Calculated properties

PBEsol run on alpha-cristobalite SiO2 (101) surface carrying 4.9 × 10¹⁴ single silanols/cm², band of the C-H stretch of CH3 bonded to Mo (one mode per cell) at the reacting site after the step O-MoCl4* + AlMe3 → O-MoMeCl3* + AlMe2Cl (earlier: MoCl5 binds at O-H and loses Cl as HCl), A_cell = 1.6 nm² (remark: such values missed their lab check in r2SCAN+rVV10; the product may have lower forms) finished: harmonic wavenumber = 3029 cm-1